Calculated properties

Crystal, Symmetry, System, Method, Result
Ba2PtSn2, "C2/m, monoclinic", Mössbauer hyperfine parameters of 119Sn, DFT (r2SCAN), average isomer shift relative to CaSnO3 or SnO2 1.98 mm/s
CrTeS4, P2/m, -, r2SCAN+rVV10, Bader volume averaged over Cr sites 9.6 Å^3; Bader volume averaged over Te sites 17.8 Å^3; Bader volume averaged over S sites 24.8 Å^3